Within MACE-MPA-0 (machine-learned potential), Bi1 In2 La1 O6 (P-3m1) is found to have a C44 of 57.46 GPa, a Poisson's ratio (Hill) of 0.340, a polycrystalline longitudinal sound velocity of 5.149 km s⁻¹, a v_t (polycrystal) of 2.535 km s⁻¹ and an elastic Debye temperature θ_D of 337.2 K.